Ca5P3O12F (P63/m): theory against experiment

Lattice thermal conductivity at 300 K. Calculations give 1.37 W/(m K) with Boltzmann equation in PET-MAD, on a structure that the potential relaxed and DFT didn't, by the Boltzmann equation in a learned potential. In the lab it is 2 W/(m K) (thermal conductivity, fluorapatite).